La2CeYTi2O10 (space group Pm) / r²SCAN / formation energy ΔEcp relative to the most competing phases 18 meV per atom / cohesion energy 7.03 eV atom⁻¹
Hf1 N5 Nb1 Si2 (space group R3m) / r²SCAN / total magnetic moment per atom 0.0 μB per atom
Ir1 O12 Sc6 (space group R3̄) / r²SCAN / total magnetic moment per atom 0.0 μB per atom
Cd3 F6 S1 Sn1 (space group R3m) / r2SCAN+rVV10 / total magnetic moment per atom 0.0 μB per atom
orthorhombic Y₂W₃O₁₂ / r2SCAN+U / total magnetic moment per atom 0.0 μB per atom
Ga1 Li1 O13 Sn2 Ta2 Zr1 (space group C222₁) / HSE / theoretical energy gap 4.2 eV
Pt1 Sc1 (space group P6₃/mmc) / r²SCAN / bulk modulus B 126 GPa
CoNiGaGe2 (space group P3m1) / GGA-PBEsol / formation energy from the elements -0.3 eV atom⁻¹
B8 Cd3 O16 Sr1 (space group P6₃) / r²SCAN / bulk modulus B 186 GPa
Al6 Cd1 Ga3 Hg3 Ir8 Pd3 (space group Pmm2) / r²SCAN / cell volume per atom 15 A^3/atom
Ag3 Cd1 Ga2 Te6 (space group Pm) / OFR2 / cell volume per atom 31 A^3/atom
Ag4PbMg13In2Te20 (space group I-4) / HSE / bandgap calculated with spin–orbit coupling (SOC) 0.75 eV
La1 Mo1 S12 Ta3 W2 (space group P1̄) / r2SCAN+rVV10 / cell volume per atom 21 A^3/atom
Sc4V3SiO16 (space group C222) / r2SCAN+U / cell volume per atom 12 A^3/atom
Ti4CoBe3 (space group R-3m), (10-14) surface / r²SCAN / surface energy γ 2.5 J/m2
Hf2 Ir3 Li3 Si3 Zr1 (space group P3m1), (112̄0) face / r²SCAN / surface energy γ 1.8 J/m2